{"compound": "tetragonal CuSr₂Si₂O₇", "space_group": "No. 113", "method": "r2SCAN meta-GGA", "enthalpy of formation [eV/atom]": -2.82}
{"compound": "Ti₁.₄₇₆Zr₀.₅₂₄Cu", "space_group": "No. 139", "system": "random solid solution", "method": "r2SCAN meta-GGA", "enthalpy of formation [eV/atom]": -0.09}
{"compound": "tetragonal zirconium tantalum nitride ZrTa₂N", "space_group": "No. 129", "method": "r2SCAN meta-GGA", "enthalpy of formation [eV/atom]": -0.94}
{"compound": "VO₂(B)", "space_group": "No. 12", "method": "r2SCAN meta-GGA", "enthalpy of formation [eV/atom]": -2.64, "experiment": "V2O4 (P21/c): formation enthalpy = -342 kcal/mol, or -2.47 eV/atom (298 K)"}
{"compound": "monoclinic niobium iridium sulfide Nb₂IrS₆", "space_group": "No. 12", "method": "r²SCAN+rVV10", "enthalpy of formation [eV/atom]": -0.92}
{"compound": "AlP0.754As0.246", "space_group": "F-43m", "system": "random alloy", "method": "r2SCAN meta-GGA", "enthalpy of formation [eV/atom]": -0.71}
{"compound": "monoclinic Ca₂I₃Cl", "space_group": "No. 12", "method": "r²SCAN+rVV10", "enthalpy of formation [eV/atom]": -2.06}
{"compound": "In₀.₇₅Ga₀.₂₅Se", "space_group": "No. 187", "system": "random solid solution", "method": "r²SCAN+rVV10", "enthalpy of formation [eV/atom]": -0.65}
{"compound": "cubic NbBaO₃", "method": "r2SCAN meta-GGA", "enthalpy of formation [eV/atom]": -3.12}
{"compound": "MnPd₀.₅Ni₀.₅", "space_group": "No. 123", "system": "random solid solution", "method": "r2SCAN meta-GGA", "enthalpy of formation [eV/atom]": -0.37}
{"compound": "orthorhombic tin vanadium oxide SnVO₄", "space_group": "No. 65", "method": "r²SCAN+U", "enthalpy of formation [eV/atom]": -2.19}
{"compound": "chalcopyrite MgSiAs₂", "space_group": "No. 122", "method": "r2SCAN meta-GGA", "enthalpy of formation [eV/atom]": -0.42}
{"compound": "fergusonite TaGdO₄", "space_group": "No. 15", "method": "r2SCAN meta-GGA", "enthalpy of formation [eV/atom]": -3.51}
{"compound": "Mo₃Se₃Te", "space_group": "No. 148", "system": "random solid solution", "method": "r2SCAN meta-GGA", "enthalpy of formation [eV/atom]": -0.52}
{"compound": "LuV₀.₅Co₀.₅O₃", "space_group": "No. 62", "system": "random solid solution", "method": "r²SCAN+U", "enthalpy of formation [eV/atom]": -2.95}
{"compound": "Mg₀.₅Mn₀.₅Se", "space_group": "No. 186", "system": "random solid solution", "method": "r²SCAN+rVV10", "enthalpy of formation [eV/atom]": -1.17}
{"compound": "Zn₀.₅Mg₁.₅PN₃", "space_group": "No. 36", "system": "random solid solution", "method": "r2SCAN meta-GGA", "enthalpy of formation [eV/atom]": -0.98}
{"compound": "Nb₃Te₀.₅Rh₀.₅", "space_group": "No. 223", "system": "random solid solution", "method": "r2SCAN meta-GGA", "enthalpy of formation [eV/atom]": -0.24}
{"compound": "Ta0.5Mo0.5", "space_group": "Im-3m", "system": "random alloy", "method": "r2SCAN meta-GGA", "enthalpy of formation [eV/atom]": -0.12}
{"compound": "InP₀.₈₈₉Sb₀.₁₁₁", "space_group": "No. 216", "system": "random solid solution", "method": "r²SCAN+rVV10", "enthalpy of formation [eV/atom]": -0.32}
{"compound": "Mn₀.₅Zn₀.₅Pd", "space_group": "No. 123", "system": "random solid solution", "method": "r2SCAN meta-GGA", "enthalpy of formation [eV/atom]": -0.56}
{"compound": "HgTe₀.₆₂₉S₀.₃₇₁", "space_group": "No. 216", "system": "random solid solution", "method": "r²SCAN+rVV10", "enthalpy of formation [eV/atom]": -0.16}
{"compound": "tetragonal zirconium tungsten oxide ZrW₄O₁₂", "space_group": "No. 139", "method": "r²SCAN+U", "enthalpy of formation [eV/atom]": -2.32}
{"compound": "Pt₀.₇₆₂W₀.₂₃₈Se₂", "space_group": "No. 164", "system": "random solid solution", "method": "r²SCAN+rVV10", "enthalpy of formation [eV/atom]": -0.40}